First-principles data

Within HSE06 hybrid DFT, ordered LiIn0.5Ga0.5Se2 (I-4) (+3% uniaxial strain along [001]) is found to have a computed minimum direct band gap of 2.830 eV.

Within r2SCAN+rVV10, B6P5N (P-62m) is found to have a CBM effective mass of 0.21 m_0.

ordered SrSe0.5Te0.5 (R-3m) was studied in HSE06 hybrid DFT, where its computed minimum direct band gap equals 3.247 eV.

carbon (C) (Fd-3m) (+3% biaxial strain in the (110) plane, other dimensions held) was studied in DFT-LDA, where its one-third of the trace of the high-frequency dielectric tensor equals 5.912 and its zero-frequency electronic refractive index (directional average) equals 2.432. As measured, unstrained C (diamond, Fd-3m) has an electronic permittivity of 5.7 and a refractive index of 2.42 (average index).